Calculated properties

When a surface Ga atom (bonded to 4 O, and to N of the adsorbate; 1.1 Å below the adsorbate-free surface's top heavy atom) beside the adsorbed product of the step O-Ga(NMe2)2* + H2O → O-Ga(NMe2)(OH)* + HNMe2 (earlier: Ga(NMe2)3 monomer binds at O-H and loses NMe2 as HNMe2) on amorphous InGaZnO4 with 6.9 OH per nm² (coverage 0.86 per nm²) is calculated with PBEsol ΔSCF on r2SCAN+rVV10 geometries (remark: its lab check passed, but had no case like this; one small patch, and a learned potential made the glass; the surface is metastable, as it has a lower form; the product may have lower forms), the Ga 2p3/2 binding energy shift relative to the substrate peak is 0.29 eV.
We ran rev-vdW-DF2 on the Rh(CH2CHCH2)(CO)2 + O → Rh(CO)2 + CH2CH(CH2)O reaction with all species adsorbed on Rh(100) (remark: the saddle is only one stage's, and another may be higher; a much lower path may exist; DFT didn't follow the whole path) and found that its Rh-C bond length in the transition state (breaking bond) is 2.16 angstrom, its C–O distance in the transition state, forming bond is 2.05 angstrom, its ν‡ (magnitude of the imaginary frequency, fixed slab) is 333 cm-1, its q_ads(TS), net Bader charge is -0.78 e and its ΔE_ZPE‡ for the forward reaction is -0.01 eV.
We ran r2SCAN meta-GGA on a titanium interstitial defect in cubic Mo3Si [Pm-3n, #223] (remark: not checked against measurements; it pushes an atom of Mo off its site) and found that its Ti defect formation energy (reference: elemental bulk Ti) is 6.65 eV.
When F-43m CdTe containing 2.3×10²⁰ cm⁻³ of Cl_Te defects (1.56% of Te sites) (periodically arranged neutral impurities, cell dimensions from r2SCAN+rVV10 for the undoped crystal, no spin-orbit interaction) is calculated with LAK on r2SCAN geometries (remark: the same calculation in HSE06 missed its lab check), the calculated energy gap change of the dopant-free host with an equal number of excess electrons in a homogeneous neutralizing background is -0.002 eV, the blue shift of the absorption edge of the undoped host at the same electron concentration in jellium is 0.818 eV, the m*_e,opt of the undoped host at matched carrier density with jellium compensation is 0.276 m_0 and the Drude plasma frequency of the pristine host with the same electron concentration and a uniform compensating background is 1.06 eV.
When gaseous Ir(SiHCl2)Cl2 is calculated with ωB97M-V//ωB97X-D3(BJ) (remark: the singlet is spin-contaminated, so the true gap may be twice this; strong spin-orbit coupling is left out), the singlet–triplet splitting E(S) − E(T) is 20.2 kJ mol⁻¹.
When the Ge-H cleavage reaction between the NH2O⁻ anion and SiGe in aqueous media (cluster model: Ge(SiH3)3-H) (3 additional explicit H₂O, etchant at 1 mol L⁻¹, associative reaction path) is calculated with ωB97M-V/C-PCM//B3LYP-D4 (remark: this method missed its lab check), the Gibbs free energy of the reactant complex relative to the separated reactants at 25 °C is 30.0 kJ mol⁻¹, the G_rel of the 1st TS (forming Ge–O bond, 25 °C, zero at separated reactants) is 96.0 kJ mol⁻¹, the free energy of the adduct intermediate relative to the isolated reactants at 25 °C is 80.1 kJ mol⁻¹, the G_rel of the second TS (Ge–H bond rupture with H transfer, 25 °C, zero at the isolated reactants) is 125.1 kJ mol⁻¹ and the relative Gibbs energy of the post-reaction complex (25 °C, separated reactants as zero) is 39.7 kJ mol⁻¹.
We ran HSE06-D3(BJ)//r2SCAN+rVV10 on the reaction SiH4 → SiH3* + H* (dissociative adsorption) on bare monoclinic-phase HfO2(-111) (in-plane supercell area of 1.31 nm²) (remark: r2SCAN+rVV10 missed its lab check on barriers; a higher saddle may lie on the way) and found that its energy barrier relative to the adsorbed reactants is 0.19 eV, its saddle-point energy relative to the reactant asymptote is -0.74 eV, its activation energy of the backward reaction is 0.20 eV and its largest energy rise from any state to any later state along the reaction coordinate is 0.19 eV.
When InAlP2 (P-4m2) with Mg on 12.5% of the In sites (1.4×10²¹ cm⁻³) (ordered alloy, periodic array of neutral dopants, at the undoped r2SCAN lattice, no spin-orbit coupling) is calculated with r2SCAN meta-GGA (remark: the same calculation in HSE06 missed its lab check), the calculated shift in bandgap energy from the undoped to the doped crystal (host-like band edges) is 0.051 eV.